Computed values

Formula  Space group  Theory  Result
orthorhombic InAg2Ca2  Immm  r2SCAN  mean Bader charge on calcium atoms 1.37 e; mean Bader charge on silver atoms -0.96 e; mean Bader charge on indium atoms -0.81 e
hexagonal ZnCu5  P-62m  r2SCAN  mean Bader charge on copper atoms -0.05 e; mean Bader charge on zinc atoms 0.24 e
rhombohedral AlPt3B  R-3c  r2SCAN  mean Bader charge on platinum atoms -0.82 e; mean Bader charge on aluminum atoms 2.17 e; mean Bader charge on boron atoms 0.29 e
monoclinic MnCaLiF6  C2/c  r2SCAN+U  mean Bader charge on lithium atoms 0.92 e; mean Bader charge on calcium atoms 1.72 e; mean Bader charge on manganese atoms 2.06 e; mean Bader charge on fluorine atoms -0.78 e